TaTiN2 (tantalum titanium nitride) (space group Imm2) by WC → theoretical energy gap 0.00 eV
CuSnO2, sheet by LDA → heat of formation -0.87 eV atom⁻¹
Ti4CN3 (space group Cmmm), +1.6% biaxial strain in the (010) plane by GFN1-xTB (tight binding) → volume per atom 9.5 Å^3/atom
ordered W0.5Mo0.5Se2, 2D form, +0.8% biaxial strain in its plane by PBE → avg. NN distance rNN 2.548 Å, height difference Δz between the highest and lowest atoms 3.330 Å, d_min(Mo–first shell) 2.548 Å, longest Mo bond length in the first coordination shell 2.553 Å